Calculated properties

| Formula | Space group | Method | Remark | Energy relative to the composition-weighted average of In2GaN3 and In2AlN3 in their Pm forms [meV atom⁻¹] |
|---|---|---|---|---|
| monoclinic In4AlGaN6 | Pm | vdW-DF-C09 | doubtful: it includes the strain energy of another functional's geometry | 1.044 |